zinc-blende GaP, Si diffusing interstitially, q=0 by RPA+ on r2SCAN's orbitals -> ΔE_m for three-dimensional migration 1.01 eV
RuSrO3 (Cm), (20-1) facet, outermost layer Sr, subsurface O, from the bulk band edges by HSE06 -> ionisation energy 3.12 eV
C9H6N3O7Tb (P-1) by HSE06 (remark: 4f levels left out) -> calculated energy band gap of an isolated layer 3.37 eV
fresnoite (TiBa2Si2O8), neutral Ba-site vacancy, Ba-rich limit by r2SCAN -> formation enthalpy 11.00 eV
β-Si3N4, Ag diffusing interstitially, q=+1 by RPA+ on HSE06's orbitals (remark: this method missed its lab check) -> migration barrier along [0 0 1] 0.07 eV
Tm4O4(BO3)Cl (P21/c), Cl vacancy, in the growth that favours it most by r2SCAN with HSE06 band edges (remark: further charges may be stable) -> defect formation energy at the valence band maximum (q = +1) -2.91 eV, defect formation energy at the valence band maximum (q = 0) 1.86 eV, defect formation energy at the valence band maximum (q = -1) 7.37 eV
Magnéli phase V5O9 (P-1), (10-2) surface, ending in half a plane of O over 2 O and O by r2SCAN -> tensile surface stress τ averaged over in-plane directions 1.2 N/m
LaSb5O12 (R-3m), (0001) facet, outermost layer a half layer of La, subsurface Sb, from the bulk band edges by r2SCAN -> EA 2.30 eV